Computed values

LuAuSi in F-43m, temperature: 300, bands: hse06, carriers: holes, doping: 19 by phonons at Γ and the response to a field (r2SCAN) → static permittivity, as AMSET was given it 19.0, polar phonon's effective energy 19 meV